Compound & Case & Theory & Remark & Result \\
\hline
Ge at the coincidence interface of Mo(110) with O-terminated α-quartz SiO2(0001) & one solute atom per 1.19 nm², matched at 17:6 surface cells, rotated by 4.7°, SiO2 strained by -0.9% and -4.3% & GGA-PBEsol & not checked against measurements; an idealized interface, with no sites tried inside the SiO2; the partner has distorted & segregation energy at the most stable site, relative to a substitutional site in bulk Mo (negative = favorable segregation) -0.97 eV \\
bcc Mo Σ11 (332)[11̄0] symmetric tilt grain boundary containing Ge & solute swapped for a Mo atom 0.7 Å from the plane of the boundary, one per 0.93 nm² of boundary area & r²SCAN & this method missed its lab check & impurity segregation energy with respect to the substitutional position in bulk Mo (negative = attractive) -0.73 eV \\
Zn at the Mo(110)/TiN(001) coincidence interface & substituting on the most open Mo site, one solute atom per 0.84 nm², matched at 12:10 surface cells, rotated by 26.2°, TiN strained by -1.9% and -4.1% & r²SCAN & not checked against measurements; an idealized interface, with no sites tried inside the TiN & impurity segregation energy with respect to the substitutional position in bulk Mo (negative = attractive) -0.12 eV \\
interfacial Zr in the Mo(110)/Si₃N₄(0001) coincidence interface (beta polymorph of Si₃N₄) & substituting on the most open Mo site, one solute atom per 1.05 nm², matched at 15:2 surface cells, rotated by 19.5°, Si₃N₄ strained by 3.6% and 1.5% & r²SCAN & not checked against measurements; an idealized interface, with no sites tried inside the Si3N4 & impurity segregation energy with respect to the substitutional position in bulk Mo (negative = attractive) -1.54 eV \\